Computed values

Compound & Space group & Functional & Result \\
\hline
CaK$_{4}$F$_{6}$ & R-3c & r2SCAN shifted to the HSE06 gap & refractive index at 589 nm (E ⊥ c) 1.40; refractive index along the c axis at 589 nm 1.41 \\
C$_{26}$H$_{19}$N$_{3}$O$_{6}$ & C2 & r2SCAN+rVV10 shifted to the HSE06 gap & RI at 589 nm (8° from the c axis) 1.60; refractive index nearly perpendicular to (100) at a wavelength of 589 nm 1.92; n (E ∥ b, λ = 589 nm) 1.97 \\